DFT results

Crystal	Symmetry	System	Functional	Result
lithium manganese cobalt oxide Li2MnCo3O8	No. 160	-	PET-OMat-S (machine-learned potential)	elastic constant C44 43.89 GPa; Poisson's ratio (Hill average) 0.284; longitudinal speed of sound in a polycrystal 6.484 km/s; transverse speed of sound in a polycrystal 3.563 km/s; elastic Debye temperature 552.8 K
CuCNTe	R3m	-	B3LYP	calculated smallest direct gap 2.882 eV
scandium tantalum niobium oxide Sc2TaNbO8	No. 82	-	r²SCAN	volume 10.9 Å³ per atom
Sn3Ge2SiN8	No. 6	+2% biaxial (001) strain at constant perpendicular cell length	PBE0@PBE	calculated band gap 2.73 eV
CrFeNi2P2	P-62m	-	GGA-PBE	net moment 0.55 μB per atom
LaPt3B	P6/mmm	-0.8% biaxial strain in the (0001) plane	GGA-PBEsol	density of states within about 0.2 eV of the Fermi level 0.419 states/eV per atom; energy relative to the unstrained cell 1.118 meV/atom; mean in-plane stress, positive in tension -1.584 GPa
Mo-Ni-Al compound Mo3Ni2Al4	No. 21	-	rev-vdW-DF2	calculated band gap 0.00 eV
SnSi9	Imm2	-	GGA-PBE	hole mass (harmonic mean over directions) 0.270 m_e